InAg7O4 (space group C2/m)
functional: PBE
density: 6.706 g/cc
average distance from each atom to its closest neighbor: 2.110 Å
lattice parameter a: 7.188 Å
lattice parameter b: 6.703 Å
unit-cell edge length c: 9.711 Å
angle between the a and c axes of the conventional cell: 98.68 deg

CoBC (space group No. 187), at 6 GPa
functional: PBE
magnetization M: 0.54 μ_B/atom